DFT results

Crystal, Space group, Case, Method, Remark, Result, expt.
ZB InP, -, "+2.4% shear, axes [110] and [001]", HSE06 hybrid DFT, -, computed lowest direct band-gap energy E_dir 1.305 eV, "unstrained InP (cubic (-43m), F-43m): band gap 1.35 eV"
CdSiP2, I-42d, -, DFT (PBEsol), -, compression modulus 83 GPa, bulk modulus 97 GPa (chalcopyrite)
YCoNi3Sn intermetallic, #10, -, PET-OMat-S (machine-learned potential), -, compression modulus 135 GPa, -
Ra2SeF2, #139, -, HSE06 hybrid DFT, -, effective mass of electrons 0.26 m_e, -
FeAl, Imma, +1% biaxial strain in the (001) plane, HSE06 hybrid DFT, doubtful: it relaxed to a cell whose proportions differ from the given one's by over 8%; without LO-TO splitting, top zone-centre optical mode 364 cm-1, -
Ga2AlBAs4, #160, -, TASK, -, effective mass of electrons 0.12 m_e, -
EuMn2Sb2, P3m1, -, HSE06 hybrid DFT, doubtful, computed band-gap energy 0.6 eV, -
TiNbMoPt intermetallic, #216, -, AM05, -, formation energy per atom -0.4 eV per atom, -
barium silicide (BaSi2), #191, uniaxial strain ε = +0.5% along [11-20], BEEF-vdW, -, lowest zone-centre optic mode frequency (negative when imaginary) -85.41 cm-1, -
SrCaMgPAs, #36, -, WC, -, computed band-gap energy 1.1 eV, -
GaGeP, #156, "+4.5% shear, axes [0001] and [11-20]", PET-OMat-S (machine-learned potential), -, strain energy Es 5.696 meV atom⁻¹; τ 1.840 GPa, -
SbSe2, #12, -, AFQMC, -, cohesive energy (E_coh) 2.888 eV per atom, -
magnesium lanthanum titanium oxide (MgLa2TiO6), #12, uniaxial strain ε = -1.2% along [001], r2SCAN meta-GGA, -, static dielectric constant 35, "unstrained La(Mg0.5Ti0.5)O3 (alloy, P21/c): static permittivity 29 (ceramic, at microwave frequency)"
gold iridium oxide (AuIrO2), #194, with the lattice vectors of AuAlO2, HSE06 hybrid DFT, -, computed lowest direct band-gap energy E_dir 2.614 eV, -
ordered MgTe0.25Se0.75, #221, -, HSEsol+SOC, -, computed lowest direct band-gap energy E_dir 1.780 eV, -
NiCu4, I4/m, -, HSE06 hybrid DFT, -, computed band-gap energy 0.0 eV, "Cu0.8Ni0.2 (alloy): band gap 0 eV (metallic, no gap)"